Computed values

We ran r2SCAN+rVV10 on the reaction [C4H9S]* + WF6 → F* + [C4H9S]WF5 at a full inhibitor layer of butanethiol (bound by BuSH → C4H9S* + ½ H2; 5.6 per nm²), less one molecule per cell, on clean TiN(100) (lateral cell area: 1.78 nm²) (remark: an unconfirmed saddle; the reference layer relaxed to a lower form) and found that its transition-state W–S distance (reacting atoms) is 2.47 angstrom, its transition-state F–Ti distance (reacting atoms) is 2.12 angstrom, its transition-state W–F distance (reacting atoms) is 2.71 angstrom and its transition-state S–Ti distance (reacting atoms) is 2.58 angstrom.